{"compound": "Sc3AgAu", "space_group": "No. 63", "method": "r²SCAN", "B0 [GPa]": 86}
{"compound": "SrRh4As2", "space_group": "No. 136", "method": "r²SCAN", "B0 [GPa]": 162}
{"compound": "VNi6Sb", "space_group": "No. 123", "method": "r²SCAN", "B0 [GPa]": 205}
{"compound": "LaNi4Pt", "space_group": "No. 65", "method": "r²SCAN", "B0 [GPa]": 158}
{"compound": "CaAgPdF6", "space_group": "No. 15", "method": "r²SCAN", "B0 [GPa]": 42}
{"compound": "Ta3Nb4Au2", "space_group": "No. 12", "method": "r²SCAN", "B0 [GPa]": 193}
{"compound": "ScIn(AsO4)2", "space_group": "No. 119", "method": "r²SCAN", "B0 [GPa]": 157}
{"compound": "GaSnON", "space_group": "No. 29", "method": "r2SCAN+rVV10", "B0 [GPa]": 45}